Simulation summary

Formula; Space group; Case; Functional; Remark; Isotropic hyperfine coupling constant of ¹⁷⁷Hf [MHz]; Axial part (A∥ − A_iso)/2 of the ¹⁷⁷Hf hyperfine tensor [MHz]
monoclinic HfO2; P21/c; Nb on Hf's site next to S on O's site, charge -1, spin 1, on the O site with 3 Hf at a mean 2.08 Å, about C1 symmetry, nucleus: Hf with 7 O at 2.05 to 2.26 Å, 3.31 Å from the atom with the most spin; PBEsol on HSE06 geometries; "hardly checked against measurements for such a metal; the isotropic part lacks core polarization"; 6.37; -0.09